Computed values

compound & method & remark & log10 of the desorption rate constant in s⁻¹ (200 °C) & log10 of the desorption rate constant in s⁻¹ (300 °C) & log10 of the desorption rate constant in s⁻¹ (400 °C) \\
\hline
BH$_2$OH* on Mo(110) & detailed balance with unit sticking on RPBE//rev-vdW-DF2 & the same calculation in rev-vdW-DF2 missed its lab check on binding energies & 2.2 & 4.9 & 6.7 \\